{"compound": "La2FeAlO6", "space_group": "R-3, #148", "system": "(0001) plane strained biaxially by +1.6%, remaining dimensions unchanged", "method": "GGA-PBEsol", "remark": "doubtful: the run may have ended in a false, metastable or unconverged electronic or spin state", "net magnetic moment μ [μB/atom]": 0.1}
{"compound": "MoSbI", "space_group": "P-6m2, #187", "system": "in the MoAsI lattice", "method": "rev-vdW-DF2", "near-Fermi-level density of states (DOS, window half-width ≈ 0.2 eV) [states/eV per atom]": 0.870}
{"compound": "PbGeNAs", "space_group": "P3m1, #156", "method": "LDA", "V/N [Å^3/atom]": 18}
{"compound": "W3Pt", "space_group": "Cmmm, #65", "system": "P = 4.5 GPa", "method": "GGA-PBEsol", "V/N [Å^3/atom]": 15}
{"compound": "TaNbC", "space_group": "P3m1, #156", "system": "(10-10) biaxial strain, ε = +4.5%", "method": "r²SCAN", "remark": "doubtful: the k-mesh, or the interpolation on it, may be too coarse", "near-Fermi-level density of states (DOS, window half-width ≈ 0.2 eV) [states/eV per atom]": 0.277}
{"compound": "Ba2ScVN4", "space_group": "P4mm, #99", "system": "(100) biaxial strain, ε = -2.4%", "method": "GGA-PBE", "V/N [Å^3/atom]": 16}
{"compound": "In6AsSb5", "space_group": "P3m1, #156", "method": "r²SCAN", "remark": "doubtful: it includes the strain energy of another functional's geometry", "formation energy from the elements [eV per atom]": -0.2}
{"compound": "ordered CaZr0.5Ti0.5O3", "space_group": "I4/m, #87", "method": "WC", "V/N [Å^3/atom]": 12}
{"compound": "Ni3Pt", "space_group": "Fm-3m, #225", "method": "GGA-PBE", "ρ [g/cm3]": 12.50, "average nearest-neighbor distance [Å]": 2.520, "a-axis length [Å]": 5.820, "Pt-site bond length averaged over the 8 nearest neighbours [Å]": 2.520}
{"compound": "SnSi3", "space_group": "R3m", "method": "GGA-PBEsol", "remark": "without LO-TO splitting", "highest Γ-point phonon frequency [cm-1]": 470}
{"compound": "galena (PbS)", "space_group": "Fm-3m", "method": "PET-OMAD-S (machine-learned potential)", "polycrystalline P-wave velocity [km s⁻¹]": 3.354, "S-wave velocity of the polycrystalline material [km s⁻¹]": 1.808, "elastic-constant Debye temperature T_D [K]": 203.5, "measured": "longitudinal speed of sound 3.77 km/s (galena), transverse speed of sound 1910 m/s (NaCl type), Debye temperature 229 K (rock salt, 300 K)"}
{"compound": "Ga3P2As", "space_group": "P3m1, #156", "system": "P = 2 GPa", "method": "GGA-PBEsol", "calculated electronic band gap [eV]": 1.3}